Computed values

the cobalt vanadium silicide CoVSi2 (P4/mmm, tetragonal) was studied in r²SCAN, where its electronic density of states near the Fermi level (within about 0.2 eV) equals 0.756 states/eV per atom and its avg. Fermi velocity vF equals 2.413 10⁵ m/s.
CsCl-type AgLi (Pm-3m, cubic) was studied in WC, where its electronic density of states near the Fermi level (within about 0.2 eV) equals 0.296 states/eV per atom and its avg. Fermi velocity vF equals 10.01 10⁵ m/s.
Within DFT-LDA, hcp copper (hcp (A3) input geometry) is found to have an electronic density of states near the Fermi level (within about 0.2 eV) of 0.332 states/eV per atom and an avg. Fermi velocity vF of 9.646 10⁵ m/s.
V2S2SeTe (P3m1, trigonal) was studied in PBE+D3(BJ), where its electronic density of states near the Fermi level (within about 0.2 eV) equals 0.586 states/eV per atom, its spin polarization around the Fermi energy equals -4.44 % and its largest atomic spin magnetic moment equals 0.719 μB.
Within rSCAN, NaMoS3 (Pm-3m) is found to have an electronic density of states near the Fermi level (within about 0.2 eV) of 0.505 states/eV per atom.
Within LDA (VWN), TeSe (P4/mmm, tetragonal) is found to have an electronic density of states near the Fermi level (within about 0.2 eV) of 0.528 states/eV per atom and an avg. Fermi velocity vF of 14.69 10⁵ m/s.
the indium gallium oxide InGaO2 (R3m, rhombohedral) was studied in PBE+D4, where its electronic density of states near the Fermi level (within about 0.2 eV) equals 0.123 states/eV per atom.
In3AlN2Sb2 (Cmm2) was studied in GGA-PBE, where its electronic density of states near the Fermi level (within about 0.2 eV) equals 0.280 states/eV per atom.
Within GGA-PBEsol, CsTiF3 (Pm-3m) is found to have an electronic density of states near the Fermi level (within about 0.2 eV) of 0.683 states/eV per atom, a spin polarization around the Fermi energy of 100 % and a largest atomic spin magnetic moment of 1.345 μB.
Within GGA-PBEsol, intermetallic CeLaZn4 (Imm2, orthorhombic) (under biaxial strain of -1.5% in the (001) plane) (remark: doubtful) is found to have an electronic density of states near the Fermi level (within about 0.2 eV) of 1.524 states/eV per atom and a spin polarization around the Fermi energy of 26.11 %.
the barium titanium telluride BaTiTe3 (P63/mmc, hexagonal) (under biaxial strain of -2% in the (0001) plane) was studied in r²SCAN, where its electronic density of states near the Fermi level (within about 0.2 eV) equals 0.394 states/eV per atom, its E(ε) − E(0) equals 6.248 meV per atom and its direction-averaged in-plane stress σip (positive for tension) equals -1.555 GPa.
NiSi2 (nickel disilicide) (Fm-3m, cubic) (uniaxially strained by +1.2% along [001]) was studied in DFT-LDA, where its electronic density of states near the Fermi level (within about 0.2 eV) equals 0.303 states/eV per atom and its avg. Fermi velocity vF equals 6.971 10⁵ m/s.
Within r²SCAN, Hf5C3Al2 (C2/m, monoclinic) (P = 3 GPa) is found to have an electronic density of states near the Fermi level (within about 0.2 eV) of 0.215 states/eV per atom.
LaSe (lanthanum monoselenide) (Fm-3m, cubic) (keeping the LaS lattice) was studied in DFT-LDA, where its electronic density of states near the Fermi level (within about 0.2 eV) equals 0.503 states/eV per atom, its avg. Fermi velocity vF equals 7.845 10⁵ m/s, its GH equals 41.71 GPa, its Young's modulus (Voigt–Reuss–Hill average) equals 113.1 GPa, its elastic tensor component C11 equals 332.6 GPa and its elastic tensor component C12 equals 30.64 GPa.
Within GGA-PBEsol, WO2 (tungsten dioxide) (Fm-3m, cubic) (P = 6 GPa) is found to have an electronic density of states near the Fermi level (within about 0.2 eV) of 1.369 states/eV per atom and an avg. Fermi velocity vF of 2.186 10⁵ m/s.
intermetallic AgIn2Sn2 (I4mm, tetragonal) (under biaxial strain of -2.25% in the (001) plane) was studied in PW91, where its electronic density of states near the Fermi level (within about 0.2 eV) equals 0.456 states/eV per atom.
ScBN2 (P-6m2, hexagonal) (keeping the AlBN2 lattice) was studied in r²SCAN, where its electronic density of states near the Fermi level (within about 0.2 eV) equals 0.412 states/eV per atom and its avg. Fermi velocity vF equals 2.533 10⁵ m/s.
Within SCAN, MoTiSi2 (P-6m2) is found to have an electronic density of states near the Fermi level (within about 0.2 eV) of 0.423 states/eV per atom and an avg. Fermi velocity vF of 4.303 10⁵ m/s.
ZrTaTi2Si4 (Pmm2) was studied in DFT-LDA, where its electronic density of states near the Fermi level (within about 0.2 eV) equals 0.537 states/eV per atom.
AuInSn3 (Cc) (-1.5% uniaxial strain along [001]) was studied in RPBE, where its electronic density of states near the Fermi level (within about 0.2 eV) equals 0.402 states/eV per atom.
the hafnium zirconium carbide Hf2ZrC3 (I4/mmm, tetragonal) was studied in GGA-PBEsol, where its electronic density of states near the Fermi level (within about 0.2 eV) equals 0.139 states/eV per atom.
Hf2CoCuSn2 (P3m1) was studied in GGA-PBEsol (remark: doubtful), where its electronic density of states near the Fermi level (within about 0.2 eV) equals 0.154 states/eV per atom.
A 2D sheet of ZnNiPCl was studied in GGA-PBEsol, where its electronic density of states near the Fermi level (within about 0.2 eV) equals 0.683 states/eV per atom, its spin polarization around the Fermi energy equals -71.95 % and its largest atomic spin magnetic moment equals 1.096 μB.
β-dimolybdenum nitride (under biaxial strain of -1.5% in the (001) plane) was studied in WC, where its electronic density of states near the Fermi level (within about 0.2 eV) equals 0.659 states/eV per atom.
the cadmium manganese oxide CdMnO2 (R-3m, rhombohedral) (ε_biax = +2.25% in the (0001) plane, all other strains zero) was studied in revPBE (remark: not the ground state; doubtful), where its electronic density of states near the Fermi level (within about 0.2 eV) equals 0.141 states/eV per atom and its spin polarization around the Fermi energy equals 85.23 %.
Within GGA-PBEsol, Ni3Al (Fm-3m) (at 12 GPa) is found to have an electronic density of states near the Fermi level (within about 0.2 eV) of 0.655 states/eV per atom and an avg. Fermi velocity vF of 3.274 10⁵ m/s.
the titanium hafnium carbide TiHfC2 (P63mc, hexagonal) was studied in SCAN (remark: doubtful), where its electronic density of states near the Fermi level (within about 0.2 eV) equals 0.061 states/eV per atom.
Within r²SCAN, Ge3Si2C3 (P3m1, trigonal) is found to have an electronic density of states near the Fermi level (within about 0.2 eV) of 0.184 states/eV per atom.
Within GGA-PBEsol, TiAl (titanium aluminide) (P3m1, trigonal) is found to have an electronic density of states near the Fermi level (within about 0.2 eV) of 0.864 states/eV per atom.
antiperovskite PdFe3N was studied in GGA-PBE, where its electronic density of states near the Fermi level (within about 0.2 eV) equals 0.806 states/eV per atom, its spin polarization around the Fermi energy equals -70.06 %, its GH equals 86.24 GPa, its Young's modulus (Voigt–Reuss–Hill average) equals 225.8 GPa, its elastic tensor component C11 equals 326.9 GPa and its elastic tensor component C12 equals 132.6 GPa.
NbWO5 (I4mm) (at 20 GPa) was studied in GGA-PBEsol, where its electronic density of states near the Fermi level (within about 0.2 eV) equals 0.172 states/eV per atom.
the zirconium platinum selenide ZrPt2Se6 (P-3m1, trigonal) (under biaxial strain of -2.4% in the (0001) plane) was studied in vdW-DF, where its electronic density of states near the Fermi level (within about 0.2 eV) equals 0.124 states/eV per atom.